Calculated properties

Compound; Symmetry; Case; Method; Remark; Work function [eV]
RhNiCuGa; -; (110) slab, around 8 Å in thickness; GGA-PBEsol; -; 5.0
TiTaSi; P4/nmm; (100) surface plane, 10.7 Å thick film; HSE; -; 4.1
In₂Sn; C2/m; (001) surface plane, 19.5 Å thick film; r²SCAN; -; 4.1
Ta₃IrRh₂; P4/mmm; (101) surface plane, 8.3 Å thick film; HSE; -; 4.3
TaS₅; P2₁/m; 2D sheet, 1-layer slab; HSE06+D3(BJ); doubtful; 4.9
FePt₃Ga; C2/c; (010) surface plane, 14.5 Å thick film; r²SCAN; -; 5.3
Fr₂PtH₂; I4/mmm; (100) surface plane, 6.6 Å thick film; MS-PBEl; -; 2.3
HfRhNiZn; I4̄m2; (100) surface plane, 8.1 Å thick film; TASK; -; 4.0